{"compound": "Nb4TaAlMo2 intermetallic", "space_group": "P4/mmm", "method": "r²SCAN", "remark": "doubtful", "enthalpy of mixing ΔH_mix from the Fm-3m end members Nb2AlMo and Nb2TaMo [meV/atom]": -30.33}